LDA gives MoTeSe in Pmn21 a lowest optical phonon at the zone centre (negative if imaginary) of 105.5 cm⁻¹. r2SCAN+rVV10 predicts that WAg3 in Pm-3m has a density of states within about 0.2 eV of the Fermi level of 2.082 states/eV per atom and a mean Fermi velocity of 1.826 10⁵ m/s. PBEsol predicts that GaPd<sub>2</sub>SrP in I4mm has a formation energy of -0.83 eV/atom. HSE12 predicts that Lu<sub>2</sub>C<sub>2</sub>N<sub>4</sub>O in C2/c (-1% biaxial strain in the (001) plane) has a calculated band gap of 5.33 eV. AM05 gives ZnNiCoZr in F222 (+3% biaxial strain in the (110) plane) a calculated band gap of 0.00 eV. rVV10 gives CH<sub>7</sub>F<sub>5</sub>N<sub>6</sub>O<sub>2</sub>S in P-1 (at 1 GPa) (remark: doubtful) a hole mass (harmonic mean over directions) of 7.837 m_e. r²SCAN predicts that CdZn4S3Te2 in Imm2 has a hole mass (harmonic mean over directions) of 0.534 m_e. r²SCAN gives NiRbSe<sub>2</sub> in C2/c a density of states within about 0.4 eV of the Fermi level of 0.642 states/eV per atom. r2SCANh gives Ga2Te3 in I41md a calculated band gap of 1.65 eV. Measurements on Ga2Te3 (sphalerite, F-43m) find a band gap of 1.35 eV (298 K). PET-OMAD-S (machine-learned potential) predicts that ordered CdS<sub>0.8</sub>Se<sub>0.2</sub> in R3m (-1% biaxial strain in the (0001) plane) has an energy relative to the unstrained cell of 1.543 meV/atom and a mean in-plane stress, positive in tension of -0.963 GPa. r²SCAN predicts that CdMnS<sub>2</sub> in P-4m2 (remark: not the ground state; doubtful) has a hole mass (harmonic mean over directions) of 0.837 m_e. r2SCAN+SOC predicts that Al<sub>3</sub>Ir<sub>4</sub>Fe in P4/mmm has a density of states within about 0.2 eV of the Fermi level of 0.356 states/eV per atom, a largest spin moment on one atom of 3.379 μB and a largest orbital moment on one atom, in size of 0.038 μB. optPBE-vdW gives NiTi<sub>3</sub>MoSi<sub>7</sub> in Pmm2 a density of states within about 0.4 eV of the Fermi level of 0.604 states/eV per atom. r²SCAN gives Al<sub>3</sub>Pt<sub>2</sub>U in P6/mmm (remark: not the ground state; doubtful) a formation energy of -0.94 eV/atom. HSE06 predicts that TiSn<sub>2</sub>Se<sub>5</sub>Te in P3m1 has a density of states within about 0.2 eV of the Fermi level of 0.132 states/eV per atom. HSEsol gives SbAs<sub>5</sub>S<sub>3</sub>Se<sub>6</sub> in Cm (+1.5% uniaxial strain along [100]) a calculated smallest direct gap of 0.964 eV.